Simulation summary

Formula & Case & Theory & Remark & Result \\
\hline
Ir(CO) + F⁻ channel of DEA to gaseous IrF(CO) & - & CCSD(T)//ωB97X-D3(BJ) & not checked against measurements & E$_{th}$ (thermochemical, 0 K) 0.74 eV \\
gaseous MoCl2(CO)3 & name: tricarbonyldichloromolybdenum & ωB97M-V//ωB97X-D3(BJ) & a ground state's spin is unsure & electronic energy of the triplet state with respect to the singlet state -0.08 eV \\